DFT results

A two-dimensional (2D) nanosheet of Pd$_2$SeTe was studied in DFT (r2SCAN), where its density of states within about 0.2 eV of the Fermi level equals 0.702 states/eV per atom.
Within DFT (PBEsol), Mo$_6$W in Fmmm, no. 69 is found to have a density of states within about 0.2 eV of the Fermi level of 0.566 states/eV per atom.